Simulation summary

1. clean Cu(111), reaction [C6H6N]* + Hf(OiPr)4 → OiPr* + [C6H6N]Hf(OiPr)3 (Hf(OiPr)4 = tetraisopropoxohafnium) at a full inhibitor layer of aniline (bound by aniline → C6H6N* + ½ H2; 5.4 per nm²), A = 1.48 nm² per cell: optB88-vdW//r²SCAN+rVV10 (remark: not checked against measurements; a surface atom is drawn up, over an unknown barrier; an inhibitor lifts off the surface, over an unknown barrier; an unconfirmed saddle) transition-state energy (relative to the separated reactants) 0.51 eV, activation barrier (from the adsorbed state) 1.62 eV
2. gas-phase ligand exchange CoCp2 + AlH3 → CoHCp + AlH2Cp: PBE0-D3(BJ)//ωB97X-D3(BJ) (remark: not checked against measurements; one step's saddle wasn't found in DFT) transition-state enthalpy at 298 K (relative to the separated reactants, doublet path, step 1 of 2) 18.5 kJ/mol
3. low-density amorphous InGaZnO4 (5.24 g/cm³), O atom (bonded to 2 In and 2 Zn at 1.96 to 2.21 Å), quenched sample no. 2, free of defects: r²SCAN with semicore states (remark: such values missed their lab check; a learned potential made the glass) quadrupole coupling C_Q of ¹⁷O -1.82 MHz
4. cubic PdHg (P213), r²SCAN geometry: hybrid DFT (HSE06) product ρλ of resistivity and mean free path (constant mean free path) 13.1 ×10⁻¹⁶ Ω m²